Computed values

Task: estimate the DFT-PBEsol result for a B_i^{×} center in Ti2NO (space group R-3m) (calculated in a cell of 28 atoms).
Answer: DOS within ~0.4 eV of EF 0.399 states/eV per atom

Q: What does r2SCAN+D3(BJ)-ATM give for a Si_N center (site 4 of 4) in ordered Hf1.5Zr1.5N2O3 (space group Cm) (1 in every 8 substituted) (remark: doubtful: the cell isn't fully relaxed)?
A: The total spin moment ms of the cell is 1 μ_B and the largest on-site spin moment is 0.072 μ_B.

Q: What does PET-OMAD-S (machine-learned potential) give for a Ge_Si center (site 6 of 7) in SnSi5 (space group Fmm2) (1 in every 30 substituted)?
A: The substitution energy is 0.00 eV.

Task: estimate the DFT-PBE result for the (11-20) surface of PdAuAl4 (space group R-3m) (6.4 Å film).
Answer: E_vac − EF 4.51 eV

Q: What does PBE+D3(BJ) give for a Si_Sb center (3-fold site) in Sb2SSeTe (space group R3m) (1 in every 14 substituted)?
A: The total spin moment ms of the cell is 1 μ_B and the largest on-site spin moment is 0.159 μ_B.

Q: What does DFT-PBE give for a neutral Zr-on-Mg antisite (4-fold site) in Mg2Zr3O8 (space group P63mc) (26-atom cell, from the pure elements)?
A: The defect formation energy is 0.96 eV.

Q: What does rev-vdW-DF2 give for a V_Te^{×} center (site 2 of 4) in ordered W0.25Mo0.75Te2 (space group P-6m2) (calculated in a cell of 36 atoms)?
A: The total spin moment ms of the cell is 1.972 μ_B and the largest on-site spin moment is 0.579 μ_B.

Task: estimate the LAK result for a W_Ta center in NaAgTa2S6 (space group C2/m) (1 in every 6 substituted).
Answer: total spin moment ms of the cell 1 μ_B and largest on-site spin moment 0.755 μ_B

Q: What does DFT-PBEsol give for Ga6Sb4AsP (space group Cm)?
A: The ΔH_mix relative to Ga3Sb2As (Imm2) and Ga3Sb2P (Imm2) is 0.553 meV per atom.

Q: What does DFT-PBE give for Bi2O2Te (space group I4/mmm)?
A: The DOS within ~0.2 eV of EF is 0.033 states/eV per atom.

Task: estimate the PBE+D3 result for the Al6As5P (010) surface (space group Cm) (6.0 Å thin film).
Answer: electron affinity 5.04 eV

Q: What does DFT-PBEsol give for a Ge_Ga center (3-fold site) in FeGa3 (space group P42/mnm) (doped with 4.17% germanium) (remark: doubtful: the moment doesn't fit the electron count, so bands are partly filled on this k-mesh)?
A: The total spin moment ms of the cell is 0.852 μ_B and the largest on-site spin moment is 0.270 μ_B.

Q: What does DFT-PBEsol give for the MnP-type NiGe (001) surface (5.7 Å thin film)?
A: The E_vac − EF is 4.39 eV.

Q: What does DFT-PBEsol give for the TiNbC2 (10-10) surface (space group R-3m) (4.5 Å thin film)?
A: The E_vac − EF is 4.17 eV.

Task: estimate the PBE+D3(BJ) result for the Au3Mg2 (0001) surface (space group P-3m1) (11.2 Å thin film) (remark: doubtful).
Answer: DOS within ~0.2 eV of EF 0.376 states/eV per atom

Task: estimate the DFT (r2SCAN) result for a C_N center in In2NP (space group R3m) (1 in every 7 substituted).
Answer: substitution energy 1.83 eV